{"formula": "triclinic Ag3NbO4", "sg": "P-1, #2", "xc": "r²SCAN", "density [g/cm³]": 6.93, "energy above competing phases [meV/atom]": 54, "cohesive energy [eV/atom]": 4.61}
{"formula": "rhombohedral Zr2W3Re", "sg": "R-3m, #166", "case": "(20-25) face", "xc": "r²SCAN", "surface energy [J/m2]": 3.24}
{"formula": "cubic Cu3PaTe4", "sg": "P-43m, #215", "case": "(310) face", "xc": "r2SCAN+rVV10", "surface energy [J/m2]": 0.43}
{"formula": "Ir2InGa", "sg": "P4/mmm", "case": "interstitial H", "xc": "r²SCAN", "binding energy of one added H atom [eV]": -0.73, "volume that one added H atom takes up [Å³]": 5.0, "change of the cell's net moment with one H atom added [μB]": 0.00}
{"formula": "monoclinic HgTi3S4", "sg": "P2, #3", "xc": "r²SCAN", "formation energy [eV/atom]": -1.39}
{"formula": "cubic Pb(CO3)2", "sg": "Pa-3, #205", "xc": "r²SCAN", "shear modulus [GPa]": 18, "Young's modulus [GPa]": 50}
{"formula": "orthorhombic CoNi3Ge4", "sg": "Pmn21, #31", "xc": "r²SCAN", "density [g/cm³]": 8.30, "cohesive energy [eV/atom]": 4.50, "states at Fermi level [per eV per atom]": 0.319}
{"formula": "tetragonal ZnInGaP4H4", "sg": "I-4, #82", "xc": "HSE", "calculated band gap [eV]": 2.83}
{"formula": "orthorhombic LiPt3", "sg": "Cmmm, #65", "xc": "r²SCAN", "bulk modulus [GPa]": 206}
{"formula": "tetragonal GdAg8Hg16Ga7S32", "sg": "P-42m, #111", "xc": "r²SCAN", "volume [Å³/atom]": 24.1}
{"formula": "Ba3BiO5", "sg": "Cm", "xc": "r2SCAN+rVV10", "net magnetic moment [μB/atom]": 0.00}
{"formula": "hexagonal BaRh6SiAs3", "sg": "P-6m2, #187", "xc": "r²SCAN", "volume [Å³/atom]": 15.9}
{"formula": "rhombohedral Sr3PbS4", "sg": "R-3m, #166", "xc": "r²SCAN", "calculated band gap [eV]": 2.57}
{"formula": "Ba2SrTeO6", "sg": "C2/m", "case": "(11-1) surface", "xc": "HSE06, as a correction to r2SCAN+rVV10", "remark": "from the mean of two faces 0.7 eV apart; about 1.3 eV less on a face of like energy", "ionisation energy by HSE06 [eV]": 5.60, "electron affinity by HSE06 [eV]": 0.18}
{"formula": "cubic TlTaO3", "sg": "Pm-3m, #221", "xc": "r2SCAN+rVV10", "bulk modulus [GPa]": 214}
{"formula": "rhombohedral Zr8O3N9", "sg": "R-3, #148", "xc": "r²SCAN", "shear modulus [GPa]": 92, "Young's modulus [GPa]": 241}
{"formula": "hexagonal CrRu3", "sg": "P63/mmc, #194", "case": "(20-21) face", "xc": "r²SCAN", "work function [eV]": 4.69}
{"formula": "Cu21W11Se4S40", "sg": "C2", "xc": "r²SCAN", "volume [Å³/atom]": 22.7}
{"formula": "trigonal CsThHf4Zr4N10", "sg": "P-3m1, #164", "xc": "r²SCAN", "formation energy [eV/atom]": -1.73}
{"formula": "orthorhombic SnGe3O8", "sg": "Cmmm, #65", "xc": "r²SCAN", "volume [Å³/atom]": 10.0}
{"formula": "rhombohedral Ca15CdIn31AlO64", "sg": "R3m, #160", "xc": "r²SCAN", "formation energy [eV/atom]": -2.24}
{"formula": "orthorhombic Li2Sr3B26", "sg": "Cmmm, #65", "xc": "HSE", "calculated least direct gap [eV]": 0.98, "calculated band gap with spin-orbit coupling [eV]": 0.90}
{"formula": "tetragonal Ta3Ni11H2Te2", "sg": "I4/mmm, #139", "case": "spin polarization neglected", "xc": "r²SCAN", "formation energy [eV/atom]": -0.21}
{"formula": "B3AsP2", "sg": "P3m1", "xc": "the study of doping limits (r2SCAN+rVV10, against HSE06's band edges)", "p-type doping limit above the valence-band top [eV]": -1.41, "n-type doping limit below the conduction-band bottom [eV]": -0.04}
{"formula": "tetragonal CoTe", "sg": "P4/nmm, #129", "xc": "LDA", "volume [Å³/atom]": 19.5}
{"formula": "tetragonal MoIn32Sn15Te16", "sg": "P-4, #81", "xc": "r2SCAN+rVV10", "net magnetic moment [μB/atom]": 0.00}
{"formula": "monoclinic Ni8Ir15Au4", "sg": "C2/m, #12", "case": "(001) face, slab: large", "xc": "r²SCAN", "adsorption energy of H by r2SCAN [eV]": 0.08, "adsorption energy of O by r2SCAN [eV]": 1.85, "adsorption energy of H less that of O by r2SCAN [eV]": -1.76}
{"formula": "Y2Ru3Ir", "sg": "R-3m", "case": "(11-23) surface", "xc": "r²SCAN", "surface energy [J/m2]": 2.07}
{"formula": "hexagonal Mn3Fe3BP2", "sg": "P-62m, #189", "case": "(30-31) face", "xc": "r²SCAN", "surface energy [J/m2]": 2.04}
{"formula": "trigonal NbBe2C2", "sg": "P-3m1, #164", "xc": "r²SCAN", "volume [Å³/atom]": 8.6}
{"formula": "cubic Ni2ZnGa", "sg": "Fm-3m, #225", "xc": "r²SCAN", "net magnetic moment [μB/atom]": 0.00}
{"formula": "rhombohedral Mn2Co8Ru10B", "sg": "R-3m, #166", "xc": "r²SCAN", "largest atomic moment [μB]": 3.59, "magnetisation [T]": 0.00, "size of the spin polarisation at Fermi level [%]": 0.00, "lead of parallel spins over the best other order [meV per magnetic atom]": -91}